DFT results

r²SCAN+U run on rhombohedral B2BaMnO6 in R-3, at 300 K finished: κ_lat = 6.7 W m⁻¹ K⁻¹, lattice thermal conductivity without isotope scattering = 6.7 W m⁻¹ K⁻¹, lattice thermal conductivity κ_L for 100 nm grains = 4.4 W m⁻¹ K⁻¹, lattice thermal diffusivity α_L = 3.0 mm²/s, isochoric heat capacity per unit volume = 2.23 MJ/(m³ K), mode-heat-capacity-weighted average anharmonic linewidth as a percentage of frequency = 1.6
r²SCAN+rVV10 run on orthorhombic In2S2Se2Sr in Cccm, at 300 K finished: a-axis lattice thermal conductivity = 3.4 W m⁻¹ K⁻¹, κ_L along b = 1.8 W m⁻¹ K⁻¹, κ_ph ∥ c = 1.8 W m⁻¹ K⁻¹
r2SCAN meta-GGA run on alpha-Sm2S3 in Pnma, at 600 K finished: a-axis lattice thermal conductivity = 1.2 W m⁻¹ K⁻¹, κ_L along b = 1.9 W m⁻¹ K⁻¹, κ_ph ∥ c = 1.0 W m⁻¹ K⁻¹
r²SCAN+rVV10 run on ZrSiTe4 in Cmc21, at 300 K finished: a-axis lattice thermal conductivity = 8.7 W m⁻¹ K⁻¹, κ_L along b = 1.2 W m⁻¹ K⁻¹, κ_ph ∥ c = 3.0 W m⁻¹ K⁻¹
r²SCAN+U run on orthorhombic Cl4CrLi in Imma, at 300 K finished: a-axis lattice thermal conductivity = 5.2 W m⁻¹ K⁻¹, κ_L along b = 1.3 W m⁻¹ K⁻¹, κ_ph ∥ c = 1.3 W m⁻¹ K⁻¹
r2SCAN meta-GGA run on chalcopyrite zinc germanium nitride, at 300 K finished: a-axis lattice thermal conductivity = 62 W m⁻¹ K⁻¹, κ_L along b = 62 W m⁻¹ K⁻¹, κ_ph ∥ c = 69 W m⁻¹ K⁻¹
r²SCAN+U run on rhombohedral O3TiV in R-3, at 300 K finished: a-axis lattice thermal conductivity = 15 W m⁻¹ K⁻¹, κ_L along b = 15 W m⁻¹ K⁻¹, κ_ph ∥ c = 17 W m⁻¹ K⁻¹
r2SCAN meta-GGA run on monoclinic Cl2O7Pr2Ta2 in C2/m, at 300 K finished: κ_lat = 6.5 W m⁻¹ K⁻¹, lattice thermal conductivity without isotope scattering = 6.5 W m⁻¹ K⁻¹, lattice thermal conductivity κ_L for 100 nm grains = 4.6 W m⁻¹ K⁻¹, lattice thermal diffusivity α_L = 2.9 mm²/s, isochoric heat capacity per unit volume = 2.25 MJ/(m³ K), mode-heat-capacity-weighted average anharmonic linewidth as a percentage of frequency = 1.7
r²SCAN+U run on orthorhombic chromium(II) orthosilicate in Fddd, at 300 K finished: a-axis lattice thermal conductivity = 15 W m⁻¹ K⁻¹, κ_L along b = 6.7 W m⁻¹ K⁻¹, κ_ph ∥ c = 21 W m⁻¹ K⁻¹
r²SCAN+rVV10 run on rhombohedral Cr3GaTe8Zn2 in R-3m, at 300 K finished: a-axis lattice thermal conductivity = 5.6 W m⁻¹ K⁻¹, κ_L along b = 5.6 W m⁻¹ K⁻¹, κ_ph ∥ c = 4.9 W m⁻¹ K⁻¹
r2SCAN meta-GGA run on Lu2GeO5 in C2/c, at 600 K finished: κ_lat = 1.6 W m⁻¹ K⁻¹, lattice thermal conductivity without isotope scattering = 1.6 W m⁻¹ K⁻¹, lattice thermal conductivity κ_L for 100 nm grains = 1.4 W m⁻¹ K⁻¹, lattice thermal diffusivity α_L = 0.55 mm²/s, isochoric heat capacity per unit volume = 2.83 MJ/(m³ K), mode-heat-capacity-weighted average anharmonic linewidth as a percentage of frequency = 5.1
r2SCAN meta-GGA run on tetragonal O4PtSn in I41md, at 300 K finished: κ_lat = 19 W m⁻¹ K⁻¹, lattice thermal conductivity without isotope scattering = 20 W m⁻¹ K⁻¹, lattice thermal conductivity κ_L for 100 nm grains = 12 W m⁻¹ K⁻¹, lattice thermal diffusivity α_L = 7.4 mm²/s, isochoric heat capacity per unit volume = 2.61 MJ/(m³ K), mode-heat-capacity-weighted average anharmonic linewidth as a percentage of frequency = 0.84
r2SCAN meta-GGA run on tetragonal FePdSb2Zr2 in I-42d, at 300 K finished: a-axis lattice thermal conductivity = 10 W m⁻¹ K⁻¹, κ_L along b = 10 W m⁻¹ K⁻¹, κ_ph ∥ c = 9.8 W m⁻¹ K⁻¹